DFT results

Q: What does DFT-PBEsol give for GdRh2B2C [I4/mmm]?
A: The electron-phonon coupling strength in the minority spin channel is 0.35 and the transport e-ph coupling strength of minority-spin electrons is 0.37.

Q: What does DFT-r2SCAN give for wurtzite-stannite Cu2HgGeS4 [Pmn21] (at 300 K)?
A: The frequency ω at which the normalized cumulative κ_L reaches 50% is 25 cm⁻¹ and the frequency ω at which the normalized cumulative κ_L reaches 90% is 72 cm⁻¹.